Computed values

Task: estimate the MS1 result for CaBr2 [R-3m] (constrained to the SrBr2 lattice).
Answer: computed smallest direct gap 4.979 eV

Q: What does r2SCAN+D3(BJ)-ATM give for CH4N2S [Pmc2_1] (at a pressure of 1 GPa)?
A: The volume is 10 Å³/atom.

Task: estimate the MACE-MPA-0 (machine-learned potential) result for Na4SeO5 [I4].
Answer: lowest optical phonon at the zone centre (negative if imaginary) 123.9 cm⁻¹

Q: What does PET-OMat-S (machine-learned potential) give for Sc4CoCu2Ga [R-3m]?
A: The energy of formation is -0.4 eV/atom.

Task: estimate the MACE-MPA-0 (machine-learned potential) result for Lu3CuSnSe7 [P63] (remark: doubtful; without LO-TO splitting).
Answer: top optical phonon 244 cm-1

Q: What does HSE give for Nb11Mo [Immm]?
A: The computed band gap is 0.0 eV.

Task: estimate the rSCAN result for IrSbTe [P2_13] (biaxially strained by -1% in the (111) plane).
Answer: computed smallest direct gap 1.323 eV

Task: estimate the PBEsol+D3(BJ) result for Lu2SSe2 [Imm2] (remark: doubtful: it includes the strain energy of another functional's geometry).
Answer: energy relative to the Immm order 4.728 meV/atom

Task: estimate the HSE result for Cd7HgSeTe7 [R3m].
Answer: computed smallest direct gap 0.935 eV

Task: estimate the GGA-PBEsol result for Zr2NbSb [P4/mmm] (remark: without LO-TO splitting).
Answer: top optical phonon 213 cm-1

Task: estimate the MACE-MPA-0 (machine-learned potential) result for HfPdNiAl [F-43m].
Answer: lowest optical phonon at the zone centre (negative if imaginary) 90.45 cm⁻¹

Task: estimate the PET-OMat-S (machine-learned potential) result for Fe2Ni12GaGe [I4/mmm].
Answer: energy of formation -0.2 eV/atom

Q: What does HSE give for Cd2Hg6S5Se3 [P3m1] (on the lattice of Mg2Hg6S5Se3)?
A: The computed band gap is 0.3 eV.

Task: estimate the PET-OMat-S (machine-learned potential) result for MgRu4Ga3 [R-3m].
Answer: energy of formation -0.2 eV/atom

Q: What does rev-vdW-DF2 give for MnPdSeS3 [Cm] (under uniaxial strain of +1.6% in the [010] direction)?
A: The volume is 18 Å³/atom.

Task: estimate the HSE result for Sc5Co4Sb [P4/mmm] (ferromagnetic (110) sheets with alternating magnetization).
Answer: computed band gap 0.0 eV